HSE06 predicts that CsRbPtC2 [#156] has a calculated widest band gap in the vicinity of the Fermi level of 1.919 eV and a calculated ε(lowest unoccupied) − ε(highest occupied) of 1.919 eV.